Computed values

CuBeP in No. 216 by LAK => volume 12.9 Å³ per atom
Lu2OsAu in No. 225 by phonons alone in r2SCAN, at 300 K => mean free path of electrons at 300 K in r2SCAN 15.4 nm
Sr2AuSb in Fm-3m by HSE06 hybrid DFT => calculated band gap 0.88 eV
SrY5As4 in R-3m by r2SCAN meta-GGA => energy of formation -1.40 eV per atom
YMgCd2 in No. 225 by r2SCAN meta-GGA => energy of formation -0.35 eV per atom
KCu2TaS4 in Ama2 by r2SCAN meta-GGA => net moment 0.00 μB per atom
ScZr2O5Br in No. 14 by r2SCAN, of the electrons alone, at long wavelengths => birefringence 0.122, refractive index 2.147
SrBe2As2 in No. 164 by HSE06 hybrid DFT => calculated least direct gap 1.70 eV